low-density a-InGaZnO4 (ρ = 5.53 g/cm³), O atom (bonded to 4 In; 3.01 Å from the defect) at interstitial H (charge +1; as a hydroxyl; nearest metals Zn at 2.5 Å, In at 2.6 Å, In at 2.6 Å, In at 2.7 Å and Ga at 2.9 Å) by HSE06 on r²SCAN geometries (remark: such values missed their lab check; a learned potential made the glass) → quadrupole coupling C_Q of ¹⁷O 2.36 MHz
amorphous In-Zn oxide (In:Zn = 1:5), O atom (bonded to 2 In and 1 Zn; 3.31 Å from the defect) at an O vacancy holding one H (charge +1; as H on metal; the missing O was bonded to 3 In; nearest metals In at 2.1 Å, In at 2.2 Å, In at 2.9 Å, In at 3.5 Å and Zn at 3.6 Å) by LAK on r²SCAN geometries (remark: such values missed their lab check; a learned potential made the glass) → quadrupole coupling C_Q of ¹⁷O 4.77 MHz
amorphous 2:1:3 indium-gallium-zinc oxide, O atom (bonded to 1 Ga and 2 Zn; 2.32 Å from the defect) at interstitial H (charge -1; as H on metal; nearest metals In at 1.7 Å, Ga at 2.6 Å, Zn at 2.7 Å, Ga at 2.8 Å and Zn at 3.1 Å) by LAK on r²SCAN geometries (remark: such values missed their lab check; a learned potential made the glass; usually not the lowest form at this charge; includes a lasting rearrangement of the glass) → quadrupole coupling C_Q of ¹⁷O 5.24 MHz
amorphous 2:1:1 indium-gallium-zinc oxide, O atom (bonded to 2 In and 1 Ga; 3.07 Å from the defect) at interstitial H (charge +1; as a hydroxyl; nearest metals Zn at 2.3 Å, Ga at 2.4 Å, Zn at 2.9 Å, Zn at 3.0 Å and In at 3.0 Å) by HSE06 on r²SCAN geometries (remark: such values missed their lab check; a learned potential made the glass; the structure isn't a minimum in HSE06) → quadrupole coupling C_Q of ¹⁷O 6.06 MHz
amorphous 1:2:1 indium-gallium-zinc oxide, O atom (bonded to 3 In and 1 Ga; 3.86 Å from the defect) at interstitial H (charge -1; as a hydroxyl; nearest metals Zn at 2.3 Å, Zn at 2.4 Å, Ga at 2.5 Å, In at 2.7 Å and In at 3.0 Å) by HSE06 on r²SCAN geometries (remark: such values missed their lab check; a learned potential made the glass; metals trap two of the electrons, and in HSE06 such forms are almost never as stable as charge +1) → quadrupole coupling C_Q of ¹⁷O 2.19 MHz
amorphous gallium zinc oxide with an atomic Ga:Zn ratio of 1:1, O atom (bonded to 2 Ga and 1 Zn; 3.25 Å from the defect) at interstitial H (charge -1; as a hydroxyl; nearest metals Zn at 2.3 Å, Ga at 2.3 Å, Ga at 2.5 Å, Ga at 3.2 Å and Zn at 3.3 Å) by LAK on r²SCAN geometries (remark: such values missed their lab check; a learned potential made the glass; it may ionize in a larger cell; metals trap two of the electrons, and in HSE06 such forms are almost never as stable as charge +1; includes a lasting rearrangement of the glass) → quadrupole coupling C_Q of ¹⁷O 4.27 MHz
amorphous indium gallium oxide with an atomic In:Ga ratio of 3:1, O atom (bonded to 2 In and 1 Ga at 1.82 to 2.28 Å), defect-free quenched configuration #3 by r²SCAN (remark: such values missed their lab check; a learned potential made the glass) → quadrupole coupling C_Q of ¹⁷O 1.58 MHz, field-gradient asymmetry η 0.84
amorphous In-Ga oxide (In:Ga = 1:2), O atom (bonded to 2 In and 2 Ga; 2.70 Å from the defect) at interstitial H (charge +1; as a hydroxyl; nearest metals Ga at 2.4 Å, In at 2.5 Å, Ga at 2.6 Å, In at 2.7 Å and Ga at 2.8 Å) by r²SCAN (remark: such values missed their lab check; a learned potential made the glass) → quadrupole coupling C_Q of ¹⁷O -2.68 MHz, field-gradient asymmetry η 0.57